| crystal | symmetry | system | method | remark | effective mass of electrons [mₑ] |
|---|---|---|---|---|---|
| Rb₂LiLuCl₆ | R-3m, no. 166 | on the lattice of Cs2LiLuCl6 | DFT (r2SCAN) | doubtful: the result may have an error that comes from the set-up or the analysis | 0.80 |